Simulation summary

bcc Mo Σ23 asymmetric GB (40.5°, (5 -14 3)/(-5 -13 6)) with an interstitial C atom, site ranked 52 of 82 by stability with a machine-learned interatomic potential (1 = most stable), 0.66 solute atoms/nm² by DFT (PBEsol) (remark: not checked against measurements) → segregation energy E_seg, referenced to the lowest-energy site in bulk Mo (negative means segregation is favorable) -0.94 eV